With mBEEF, we obtain for orthorhombic Hf2MoAs6 (C222) (remark: doubtful) a density of states within about 0.2 eV of the Fermi energy of 0.483 states/eV per atom.

With rMS-RPBEl, we obtain for hexagonal tin ditelluride (P63mc) (+3% strain along [0001], no Poisson relaxation) a density of states within about 0.2 eV of the Fermi energy of 0.443 states/eV per atom.

Calculations on hexagonal Ti2AlO (P63/mmc) with hybrid DFT (HSE06) yield a density of states within about 0.2 eV of the Fermi energy of 0.471 states/eV per atom, a Hill shear modulus of 109.5 GPa, an E_VRH of 271.7 GPa, a single-crystal elastic constant C11 of 316.0 GPa, a single-crystal elastic constant C12 of 83.60 GPa and a single-crystal elastic constant C13 of 116.1 GPa.

With DFT-PBEsol, we obtain for cubic Ge7C (P-43m) (-0.8% isotropic strain within the (111) plane) a density of states within about 0.2 eV of the Fermi energy of 0.086 states/eV per atom, an E(ε) − E(0) of 1.644 meV/atom and an average in-plane stress (σ_xx + σ_yy)/2 (tensile > 0) of -1.573 GPa.

Calculations on hexagonal La3Zn4Si2 (P-62m) (lattice fixed to that of Sc3Zn4Si2) with DFT-PBEsol yield a density of states within about 0.2 eV of the Fermi energy of 0.484 states/eV per atom, a Hill shear modulus of 58.70 GPa, an E_VRH of 158.9 GPa, a single-crystal elastic constant C11 of 208.1 GPa, a single-crystal elastic constant C12 of 139.2 GPa and a single-crystal elastic constant C13 of 174.2 GPa.

With AM05, we obtain for Pt3CuNi4 (Pmm2) a density of states within about 0.2 eV of the Fermi energy of 1.428 states/eV per atom, a DOS spin polarization near E_F of -59.70 % and a largest local spin magnetic moment μ_spin of 0.715 Bohr magnetons.

With optB88-vdW, we obtain for rhombohedral Mo3Ru3Ga2 (R3m) a density of states within about 0.2 eV of the Fermi energy of 0.486 states/eV per atom.

With r²SCAN+SOC, we obtain for MgVRh2 (Fm-3m) a density of states within about 0.2 eV of the Fermi energy of 0.968 states/eV per atom, a largest local spin magnetic moment μ_spin of 0.855 Bohr magnetons and a magnitude of the largest atomic orbital magnetic moment of 0.016 Bohr magnetons.

With AM05, we obtain for tetragonal Mn2Mo3Pt2Ni3 (P4/mmm) a density of states within about 0.2 eV of the Fermi energy of 0.881 states/eV per atom, a DOS spin polarization near E_F of -9.44 % and a largest local spin magnetic moment μ_spin of 3.241 Bohr magnetons.

With hybrid DFT (HSE06), we obtain for L12 TiPd3 (+1.2% isotropic strain within the (111) plane) (remark: doubtful: the average over energy may be far from the value at the Fermi level itself, and can even change the other way) a density of states within about 0.2 eV of the Fermi energy of 0.314 states/eV per atom and an average band velocity magnitude at E_F of 3.095 10⁵ m/s.

Calculations on monoclinic Ti2WCo3AlGe2 (Pm) with DFT (r2SCAN) yield a density of states within about 0.2 eV of the Fermi energy of 0.618 states/eV per atom, a DOS spin polarization near E_F of -13.83 % and a largest local spin magnetic moment μ_spin of 1.066 Bohr magnetons.

Calculations on PbVNO2 (P4/mmm) with DFT (r2SCAN) yield a density of states within about 0.2 eV of the Fermi energy of 0.271 states/eV per atom.

With DFT-PBEsol, we obtain for cubic TaNi7 (Fm-3m) ([110] axis strained uniaxially by -3%) a density of states within about 0.2 eV of the Fermi energy of 1.290 states/eV per atom, an E(ε) − E(0) of 9.611 meV/atom and a uniaxial stress (tension positive) of -9.662 GPa.

Calculations on tetragonal CuCoSn4 (I422) with MVS yield a density of states within about 0.2 eV of the Fermi energy of 0.438 states/eV per atom.

Calculations on cubic AuPbSb (F-43m) with OFR2 yield a density of states within about 0.2 eV of the Fermi energy of 0.281 states/eV per atom and an average band velocity magnitude at E_F of 6.931 10⁵ m/s.

With DFT (r2SCAN), we obtain for tetragonal Zr6In2N (P4/mmm) ([110] axis strained uniaxially by +1%) a density of states within about 0.2 eV of the Fermi energy of 0.934 states/eV per atom, an E(ε) − E(0) of 0.617 meV/atom and a uniaxial stress (tension positive) of 1.061 GPa.

Calculations on Ti5Mo4Ru (P4/mmm) with r²SCAN+rVV10 yield a density of states within about 0.2 eV of the Fermi energy of 1.282 states/eV per atom.

Calculations on tetragonal ZnY2Pd3 (P4/mmm) (-1% isotropic strain within the (001) plane) with DFT (r2SCAN) (remark: doubtful: the k-mesh, or the interpolation on it, may be too coarse) yield a density of states within about 0.2 eV of the Fermi energy of 0.465 states/eV per atom, an E(ε) − E(0) of 2.361 meV/atom and an average in-plane stress (σ_xx + σ_yy)/2 (tensile > 0) of -1.280 GPa.

Calculations on rhombohedral AgCu (R-3m) (+1.5% strain along [0001], no Poisson relaxation) with r²SCAN+rVV10 yield a density of states within about 0.2 eV of the Fermi energy of 0.275 states/eV per atom and an average band velocity magnitude at E_F of 12.80 10⁵ m/s.

With DFT-PBEsol, we obtain for orthorhombic titanium monosilicide (Cmmm) a density of states within about 0.2 eV of the Fermi energy of 0.537 states/eV per atom and an average band velocity magnitude at E_F of 4.358 10⁵ m/s.

Calculations on tetragonal Zr5In2Sn (I4/mmm) (lattice fixed to that of Ti5In2Sn) with DFT (r2SCAN) yield a density of states within about 0.2 eV of the Fermi energy of 0.694 states/eV per atom.

Calculations on monoclinic V2Se3 (C2/m) with r²SCAN+D3(BJ) (remark: doubtful: the average over energy may be far from the value at the Fermi level itself, and can even change the other way) yield a density of states within about 0.2 eV of the Fermi energy of 0.367 states/eV per atom.

Calculations on cubic Sc3AlO (Pm-3m) with DFT (r2SCAN) yield a density of states within about 0.2 eV of the Fermi energy of 0.662 states/eV per atom.

Calculations on cubic TiPdNiGa (F-43m) with AM05 yield a density of states within about 0.2 eV of the Fermi energy of 0.815 states/eV per atom and an average band velocity magnitude at E_F of 2.843 10⁵ m/s.

Calculations on tetragonal Fe2NiB2 (P4/mbm) with hybrid DFT (HSE06) yield a density of states within about 0.2 eV of the Fermi energy of 0.242 states/eV per atom, a DOS spin polarization near E_F of -32.44 % and a largest local spin magnetic moment μ_spin of 2.703 Bohr magnetons.

Calculations on Ta2Pt3 (Immm) with LAK yield a density of states within about 0.2 eV of the Fermi energy of 0.489 states/eV per atom.

With DFT-PBEsol, we obtain for tetragonal Sc5Rh4Cu (P4/mmm) (lattice fixed to that of Sc5Co4Cu) a density of states within about 0.2 eV of the Fermi energy of 0.419 states/eV per atom.

With optPBE-vdW, we obtain for orthorhombic LaRu2Si (Cmcm) (under 4 GPa) a density of states within about 0.2 eV of the Fermi energy of 0.647 states/eV per atom.

Calculations on hexagonal Cd2WNbN4 (P-6m2) with OFR2 yield a density of states within about 0.2 eV of the Fermi energy of 0.359 states/eV per atom.

Calculations on monoclinic Al2Ga2Se3Te3 (P2/m) with HSE06+D3(BJ) yield a density of states within about 0.2 eV of the Fermi energy of 0.138 states/eV per atom.

With r²SCAN+SOC, we obtain for Nb2TaSiGe5 (C2) (-1.2% biaxial strain in the (001) plane) (remark: doubtful) a density of states within about 0.2 eV of the Fermi energy of 0.361 states/eV per atom.

Calculations on tetragonal SbSO (I4/mmm) (under 4 GPa) with DFT-PBEsol yield a density of states within about 0.2 eV of the Fermi energy of 0.106 states/eV per atom.